Computed values

compound, space group, case, method, result
Rb2PbCd2Se4, C2/m, +1% uniaxial strain along [010], r2SCAN, softest optical mode frequency at q = 0 (negative if unstable) 32.62 cm⁻¹; direction-averaged optical dielectric constant 5.630; mean long-wavelength refractive index 2.373
Fr2BaSrF6, Fm-3m, +1% biaxial strain in the (111) plane, r2SCAN+D3(BJ), cell volume per atom 23.8 Å³/atom